First-principles data

At the DFT (PBEsol) level, BaAu<sub>2</sub>Si (barium gold silicide) (No. 141) shows an elastic stiffness coefficient c<sub>44</sub> of 7.21 GPa, a Hill-averaged Poisson ratio of 0.383, a longitudinal wave velocity of the polycrystalline aggregate of 3.300 km s⁻¹, a transverse elastic wave velocity in the polycrystal of 1.438 km s⁻¹ and a Debye temperature derived from elastic moduli of 158.9 K.

According to MACE-MPA-0 (machine-learned potential), Hf6CuTe2 (P-62m) has an elastic stiffness coefficient c<sub>44</sub> of 63.40 GPa, a Hill-averaged Poisson ratio of 0.337, a longitudinal wave velocity of the polycrystalline aggregate of 3.816 km s⁻¹, a transverse elastic wave velocity in the polycrystal of 1.893 km s⁻¹ and a Debye temperature derived from elastic moduli of 230.2 K.

According to SevenNet-0 (machine-learned potential), intermetallic YZrBi (No. 139) has an elastic stiffness coefficient c<sub>44</sub> of 13.54 GPa, a Hill-averaged Poisson ratio of 0.386, a longitudinal wave velocity of the polycrystalline aggregate of 3.144 km s⁻¹, a transverse elastic wave velocity in the polycrystal of 1.355 km s⁻¹ and a Debye temperature derived from elastic moduli of 151.9 K.

At the DFT (PBEsol) level, CsYMnBr<sub>6</sub> (cesium yttrium manganese bromide) (No. 149) shows an elastic stiffness coefficient c<sub>44</sub> of 5.07 GPa, a largest on-site spin moment of 4.478 μ_B, a Hill-averaged Poisson ratio of 0.335, a longitudinal wave velocity of the polycrystalline aggregate of 2.348 km s⁻¹, a transverse elastic wave velocity in the polycrystal of 1.169 km s⁻¹ and a Debye temperature derived from elastic moduli of 116.0 K.

According to PET-MAD-S 1.6 (machine-learned potential), La2VAsO8 (I-4m2) has an elastic stiffness coefficient c<sub>44</sub> of 37.41 GPa, a highest zone-center phonon frequency of the computed cell of 828.2 cm⁻¹, a Hill-averaged Poisson ratio of 0.355, a longitudinal wave velocity of the polycrystalline aggregate of 5.635 km s⁻¹, a transverse elastic wave velocity in the polycrystal of 2.672 km s⁻¹ and a Debye temperature derived from elastic moduli of 362.3 K.

According to MACE-MPA-0+D3(BJ) (machine-learned potential), ordered In<sub>0.25</sub>Al<sub>0.75</sub>As<sub>0.5</sub>Sb<sub>0.5</sub> (No. 160) has an elastic stiffness coefficient c<sub>44</sub> of 21.77 GPa, a Hill-averaged Poisson ratio of 0.324, an empirically predicted hardness H<sub>V</sub> of 3.769 GPa, a longitudinal wave velocity of the polycrystalline aggregate of 4.610 km s⁻¹, a transverse elastic wave velocity in the polycrystal of 2.354 km s⁻¹ and a Debye temperature derived from elastic moduli of 261.3 K.

At the Stillinger-Weber (force field) level, Cd3HgS2Se2 (R3m) shows an elastic stiffness coefficient c<sub>44</sub> of 29.07 GPa, a Hill-averaged Poisson ratio of 0.271, a longitudinal wave velocity of the polycrystalline aggregate of 4.106 km s⁻¹, a transverse elastic wave velocity in the polycrystal of 2.301 km s⁻¹ and a Debye temperature derived from elastic moduli of 256.4 K.

According to DFT-LDA, RbCl<sub>3</sub> (rubidium chloride) (No. 166) has an elastic stiffness coefficient c<sub>44</sub> of -0.82 GPa.

At the EAM (force field) level, CoAg2Cu (R3m) shows an elastic stiffness coefficient c<sub>44</sub> of 36.07 GPa, a Hill-averaged Poisson ratio of 0.355, a longitudinal wave velocity of the polycrystalline aggregate of 4.320 km s⁻¹, a transverse elastic wave velocity in the polycrystal of 2.046 km s⁻¹ and a Debye temperature derived from elastic moduli of 280.6 K.

At the PET-OMAD-S (machine-learned potential) level, BaAuIn<sub>2</sub>Ge (barium gold indium germanide) (No. 107) shows an elastic stiffness coefficient c<sub>44</sub> of 32.66 GPa, a Hill-averaged Poisson ratio of 0.286, a longitudinal wave velocity of the polycrystalline aggregate of 3.266 km s⁻¹, a transverse elastic wave velocity in the polycrystal of 1.787 km s⁻¹ and a Debye temperature derived from elastic moduli of 202.6 K.

At the PET-MAD-S 1.6 (machine-learned potential) level, intermetallic RuPdGa<sub>2</sub> (No. 123) shows an elastic stiffness coefficient c<sub>44</sub> of 71.76 GPa, a Hill-averaged Poisson ratio of 0.312, a longitudinal wave velocity of the polycrystalline aggregate of 5.164 km s⁻¹, a transverse elastic wave velocity in the polycrystal of 2.700 km s⁻¹ and a Debye temperature derived from elastic moduli of 374.8 K.

According to EAM (force field), intermetallic MoCo<sub>8</sub> (No. 139) (remark: doubtful: it relaxed to a cell whose proportions differ from the given one's by over 8%) has an elastic stiffness coefficient c<sub>44</sub> of 119.3 GPa, a Hill-averaged Poisson ratio of 0.390, a longitudinal wave velocity of the polycrystalline aggregate of 4.922 km s⁻¹, a transverse elastic wave velocity in the polycrystal of 2.093 km s⁻¹ and a Debye temperature derived from elastic moduli of 310.6 K.